Within PBEsol+D3(BJ), oxygen at the nitrogen position (site 3 of 4) in Ge2SiN4 in P21/m, #11 (1 of 16 replaced) (remark: doubtful: it includes the strain energy of another functional's geometry) is found to have a substitutional energy of 0.17 eV.
Within PET-OMat-S (machine-learned potential), iodine at the sulfur position in O3-type NaCrS2 (1 of 14 replaced) is found to have a substitutional energy of 1.36 eV.
Within GGA-PBEsol, chlorine at the sulfur position (next to 3 Cd and 1 Mg) in MgCd2S2Se in Cm, #8 (-2.4% biaxial strain in the (11-20) plane (indexed on the ordered cell), 1 in 8) is found to have a substitutional energy of 0.72 eV.
Within DFT-LDA, O substituting for N in γ-Ge3N4 in Fd-3m (1 in 16) is found to have a substitutional energy of -0.97 eV.